Calculated properties

Calculations on SrCoIn (#62) with OFR2 yield a volume per atom of 22 Å3/atom.

Calculations on Al2PAs (Pmn21) (-1.2% uniaxial strain along [010]) with OFR2 yield an average electron effective mass of 0.34 m_0.

With PBEsol, we obtain for SrCu2O2 (#141) (-1% biaxial strain in the (001) plane) a volume per atom of 14 Å3/atom.

With r²SCAN, we obtain for CaCoGe (P4/nmm) (at 9 GPa) a mean density of states in a window of roughly ±0.2 eV centred on EF of 0.540 states/eV per atom.

Calculations on BaCaMnO4 (#107) (+0.5% uniaxial strain along [001]) with r2SCAN+rVV10 yield a largest atomic spin magnetic moment of 2.546 μ_B.

Calculations on SrCo2SiGe (#107) (on the lattice of SrRh2SiGe) with r²SCAN yield a mean density of states in a window of roughly ±0.2 eV centred on EF of 0.532 states/eV per atom, a spin polarization near the Fermi level of 3.79 % and a largest atomic spin magnetic moment of 0.682 μ_B.

With MACE-MPA-0 (machine-learned potential), we obtain for ZrCo5Al2 (#166) a VRH shear modulus G of 67.10 GPa, an E_VRH of 180.7 GPa, an elastic stiffness constant C11 of 312.6 GPa, an elastic stiffness constant C12 of 142.5 GPa, an elastic stiffness constant C13 of 129.2 GPa and an elastic stiffness constant C33 of 339.8 GPa.

With r²SCAN, we obtain for Co8P8Te5Se3 (#1) (-3% biaxial strain in the (001) plane, other dimensions held) (remark: doubtful: the cell isn't fully relaxed) an average electron effective mass of 1.34 m_0.